{"compound": "Hf3C2N", "space_group": "I4/mmm", "method": "DFT (PBEsol)", "single-crystal elastic constant C33 [GPa]": 585.2, "single-crystal elastic constant C44 [GPa]": 187.4, "VRH Poisson's ratio": 0.195, "polycrystalline P-wave velocity [km s⁻¹]": 6.385, "transverse elastic wave velocity in the polycrystal [km s⁻¹]": 3.930, "Debye temperature derived from elastic moduli [K]": 565.2}
{"compound": "Al₄W₃", "space_group": "I4/mmm, no. 139", "method": "DFT (PBEsol)", "single-crystal elastic constant C33 [GPa]": 274.7, "single-crystal elastic constant C44 [GPa]": 137.7, "VRH Poisson's ratio": 0.300}
{"compound": "Hf₂CSb", "space_group": "P6₃/mmc, no. 194", "method": "DFT (PBEsol)", "single-crystal elastic constant C33 [GPa]": 269.8, "single-crystal elastic constant C44 [GPa]": 118.0, "VRH Poisson's ratio": 0.302, "polycrystalline P-wave velocity [km s⁻¹]": 4.544, "transverse elastic wave velocity in the polycrystal [km s⁻¹]": 2.422, "Debye temperature derived from elastic moduli [K]": 313.8}
{"compound": "Mo₅TiSi₄", "space_group": "P4/mmm, no. 123", "method": "DFT (PBEsol)", "single-crystal elastic constant C33 [GPa]": 335.3, "single-crystal elastic constant C44 [GPa]": 43.16, "VRH Poisson's ratio": 0.365, "polycrystalline P-wave velocity [km s⁻¹]": 6.285, "transverse elastic wave velocity in the polycrystal [km s⁻¹]": 2.901, "Debye temperature derived from elastic moduli [K]": 402.3}
{"compound": "Al₆IrLa", "space_group": "P4/mmm, no. 123", "method": "DFT (PBEsol)", "single-crystal elastic constant C33 [GPa]": 159.6, "single-crystal elastic constant C44 [GPa]": 54.74, "VRH Poisson's ratio": 0.264, "polycrystalline P-wave velocity [km s⁻¹]": 5.625, "transverse elastic wave velocity in the polycrystal [km s⁻¹]": 3.186, "Debye temperature derived from elastic moduli [K]": 394.2}
{"compound": "Rh₂ScSi₂", "space_group": "I4/mmm, no. 139", "method": "DFT (PBEsol)", "single-crystal elastic constant C33 [GPa]": 312.4, "single-crystal elastic constant C44 [GPa]": 71.39, "free-carrier plasma energy averaged over all directions [eV]": 4.366, "Drude plasma frequency for light polarized in the basal plane [eV]": 3.763, "Drude plasma energy ħω_p along the c axis [eV]": 5.373, "direction-averaged ρλ [10⁻¹⁶ Ω m²]": 14.59}
{"compound": "IrNbW₂", "space_group": "P4₂/mmc, no. 131", "method": "DFT (PBEsol)", "single-crystal elastic constant C33 [GPa]": 549.1, "single-crystal elastic constant C44 [GPa]": 92.30, "VRH Poisson's ratio": 0.312, "polycrystalline P-wave velocity [km s⁻¹]": 5.255, "transverse elastic wave velocity in the polycrystal [km s⁻¹]": 2.745, "Debye temperature derived from elastic moduli [K]": 364.8}
{"compound": "Nb3TiC2Ge2", "space_group": "P3m1", "method": "DFT (PBEsol)", "single-crystal elastic constant C33 [GPa]": 281.1, "single-crystal elastic constant C44 [GPa]": 159.8, "VRH Poisson's ratio": 0.294, "polycrystalline P-wave velocity [km s⁻¹]": 6.528, "transverse elastic wave velocity in the polycrystal [km s⁻¹]": 3.523, "Debye temperature derived from elastic moduli [K]": 488.2}
{"compound": "Ca₃Sr₂K", "space_group": "P4/mmm, no. 123", "method": "DFT (PBEsol)", "single-crystal elastic constant C33 [GPa]": 16.91, "single-crystal elastic constant C44 [GPa]": 10.04, "Drude plasma energy ħω_p along the c axis [eV]": 2.159, "direction-averaged ρλ [10⁻¹⁶ Ω m²]": 28.75, "ρλ along the c-axis [10⁻¹⁶ Ω m²]": 35.03, "VRH Poisson's ratio": 0.276}
{"compound": "Ta5MoN6", "space_group": "P-62m", "method": "DFT (PBEsol)", "single-crystal elastic constant C33 [GPa]": 829.2, "single-crystal elastic constant C44 [GPa]": 223.8, "VRH Poisson's ratio": 0.227, "polycrystalline P-wave velocity [km s⁻¹]": 6.943, "transverse elastic wave velocity in the polycrystal [km s⁻¹]": 4.127, "Debye temperature derived from elastic moduli [K]": 621.1}
{"compound": "Ti2CAs", "space_group": "P63/mmc", "method": "DFT (PBEsol)", "single-crystal elastic constant C33 [GPa]": 315.5, "single-crystal elastic constant C44 [GPa]": 158.5, "VRH Poisson's ratio": 0.294, "polycrystalline P-wave velocity [km s⁻¹]": 7.121, "transverse elastic wave velocity in the polycrystal [km s⁻¹]": 3.847, "Debye temperature derived from elastic moduli [K]": 545.0}
{"compound": "GaPtMgCaO₆", "space_group": "R3, no. 146", "method": "hybrid DFT (HSE06)", "single-crystal elastic constant C33 [GPa]": 226.9, "single-crystal elastic constant C44 [GPa]": 66.85, "highest zone-center phonon frequency of the computed cell [1/cm]": 740.3, "mixing energy relative to Mg₂PtGaO₆ and Ca₂PtGaO₆ in the R3 structure [meV per atom]": 43.65, "VRH Poisson's ratio": 0.334, "polycrystalline P-wave velocity [km s⁻¹]": 6.460}
{"compound": "Cu6InSn", "space_group": "P-6m2", "method": "DFT (PBEsol)", "single-crystal elastic constant C33 [GPa]": 227.7, "single-crystal elastic constant C44 [GPa]": 55.93, "VRH Poisson's ratio": 0.345, "polycrystalline P-wave velocity [km s⁻¹]": 4.504, "transverse elastic wave velocity in the polycrystal [km s⁻¹]": 2.191, "Debye temperature derived from elastic moduli [K]": 306.1}
{"compound": "NiMoTi₂", "space_group": "P4/mmm, no. 123", "method": "DFT (PBEsol)", "single-crystal elastic constant C33 [GPa]": 287.0, "single-crystal elastic constant C44 [GPa]": 39.64, "VRH Poisson's ratio": 0.368, "polycrystalline P-wave velocity [km s⁻¹]": 5.754, "transverse elastic wave velocity in the polycrystal [km s⁻¹]": 2.627, "Debye temperature derived from elastic moduli [K]": 363.8}
{"compound": "Al₂ZnSc₃", "space_group": "P4/mmm, no. 123", "method": "DFT (LDA)", "single-crystal elastic constant C33 [GPa]": 102.3, "single-crystal elastic constant C44 [GPa]": 94.17, "VRH Poisson's ratio": 0.269, "polycrystalline P-wave velocity [km s⁻¹]": 6.199, "transverse elastic wave velocity in the polycrystal [km s⁻¹]": 3.483, "Debye temperature derived from elastic moduli [K]": 441.6}
{"compound": "ScYCS", "space_group": "R3m, no. 160", "method": "DFT (PBEsol)", "single-crystal elastic constant C33 [GPa]": 224.5, "single-crystal elastic constant C44 [GPa]": 92.28, "VRH Poisson's ratio": 0.218, "polycrystalline P-wave velocity [km s⁻¹]": 7.208, "transverse elastic wave velocity in the polycrystal [km s⁻¹]": 4.329, "Debye temperature derived from elastic moduli [K]": 559.5}
{"compound": "Cu₂LaBaGe₂", "space_group": "P-3m1, no. 164", "method": "DFT (PBEsol)", "single-crystal elastic constant C33 [GPa]": 86.63, "single-crystal elastic constant C44 [GPa]": 30.23, "free-carrier plasma energy averaged over all directions [eV]": 3.256, "Drude plasma frequency for light polarized in the basal plane [eV]": 3.862, "Drude plasma energy ħω_p along the c axis [eV]": 1.405, "direction-averaged ρλ [10⁻¹⁶ Ω m²]": 22.19}
{"compound": "Al₈YLa₃", "space_group": "P3m1, no. 156", "method": "DFT (PBEsol)", "single-crystal elastic constant C33 [GPa]": 114.8, "single-crystal elastic constant C44 [GPa]": 51.06, "VRH Poisson's ratio": 0.222, "polycrystalline P-wave velocity [km s⁻¹]": 5.452, "transverse elastic wave velocity in the polycrystal [km s⁻¹]": 3.259, "Debye temperature derived from elastic moduli [K]": 386.7}
{"compound": "ordered Ba₀.₅Ca₀.₅Y₂", "space_group": "P4/mmm, no. 123", "method": "DFT (r2SCAN)", "single-crystal elastic constant C33 [GPa]": 30.41, "single-crystal elastic constant C44 [GPa]": 10.81, "VRH Poisson's ratio": 0.347, "polycrystalline P-wave velocity [km s⁻¹]": 3.050, "transverse elastic wave velocity in the polycrystal [km s⁻¹]": 1.477, "Debye temperature derived from elastic moduli [K]": 146.6}
{"compound": "VTa₂C₃", "space_group": "P-3m1, no. 164", "method": "hybrid DFT (HSE06)", "single-crystal elastic constant C33 [GPa]": 602.1, "single-crystal elastic constant C44 [GPa]": 263.7, "VRH Poisson's ratio": 0.218, "polycrystalline P-wave velocity [km s⁻¹]": 7.364, "transverse elastic wave velocity in the polycrystal [km s⁻¹]": 4.419, "Debye temperature derived from elastic moduli [K]": 669.4}
{"compound": "IrAgSrGe₂", "space_group": "I-4m2, no. 119", "method": "DFT (PBEsol)", "single-crystal elastic constant C33 [GPa]": 129.0, "single-crystal elastic constant C44 [GPa]": 47.52, "free-carrier plasma energy averaged over all directions [eV]": 4.692, "Drude plasma frequency for light polarized in the basal plane [eV]": 4.686, "Drude plasma energy ħω_p along the c axis [eV]": 4.705, "direction-averaged ρλ [10⁻¹⁶ Ω m²]": 13.79}
{"compound": "NiRu₂Y₃", "space_group": "P4/mmm, no. 123", "method": "DFT (PBEsol)", "single-crystal elastic constant C33 [GPa]": 192.1, "single-crystal elastic constant C44 [GPa]": 38.83, "free-carrier plasma energy averaged over all directions [eV]": 4.402, "Drude plasma frequency for light polarized in the basal plane [eV]": 3.965, "Drude plasma energy ħω_p along the c axis [eV]": 5.168, "direction-averaged ρλ [10⁻¹⁶ Ω m²]": 16.28}
{"compound": "CaNaBN₂", "space_group": "I-4m2, no. 119", "method": "DFT (PBEsol)", "single-crystal elastic constant C33 [GPa]": 72.30, "single-crystal elastic constant C44 [GPa]": 2.30, "VRH Poisson's ratio": 0.419}
{"compound": "InPbCsCl₆", "space_group": "P312, no. 149", "method": "AM05", "single-crystal elastic constant C33 [GPa]": 11.43, "single-crystal elastic constant C44 [GPa]": 4.21, "VRH Poisson's ratio": 0.345, "polycrystalline P-wave velocity [km s⁻¹]": 2.270, "transverse elastic wave velocity in the polycrystal [km s⁻¹]": 1.103, "Debye temperature derived from elastic moduli [K]": 110.1}